Computed values

[ωB97X-D3(BJ)] gaseous FeCl(CO)2, name: dicarbonylchloroiron (remark: a ground state's spin is unsure): distance between Fe and Cl = 2.168 Å, distance from central Fe to ligand C = 1.944 Å, angle between two Fe–C bonds = 111 degrees, narrowest C–Fe–Cl angle = 124 degrees, largest C–Fe–Cl bond angle = 125 degrees
[ωB97X-D3(BJ)] gaseous FeCl3⁻, quintet, anion of: iron trichloride: distance from central Fe to ligand Cl = 2.236 Å, angle between two Fe–Cl bonds = 120 degrees